Simulation summary

Task: estimate the transition-state theory on HSE06-D3(BJ)//r²SCAN+rVV10 with a CCSD(T) cluster correction result for the etch step (*O)3Si(OH) + HCl(g) → (*O)2SiCl(OH) + *OH (HCl breaking the Si-O back bond) on α-quartz SiO2(10-10) with 7.6 vicinal silanols per nm² (1.31 nm² cell) (remark: r2SCAN+rVV10 missed its lab check on barriers).
Answer: log10 of the rate of crossing the barrier in s⁻¹ (from the gas at 1 Torr, per free site, 25 °C) -32.8, log10 of the rate of crossing the barrier in s⁻¹ (from the gas at 1 Torr, per free site, 250 °C) -17.7, log10 of the rate of crossing the barrier in s⁻¹ (from the gas at 1 Torr, per free site, 600 °C) -9.6, log10 of the rate constant of crossing the barrier in s⁻¹ (from the adsorbed state, 25 °C) -28.8, log10 of the rate constant of crossing the barrier in s⁻¹ (from the adsorbed state, 250 °C) -11.1 and log10 of the rate constant of crossing the barrier in s⁻¹ (from the adsorbed state, 600 °C) -1.7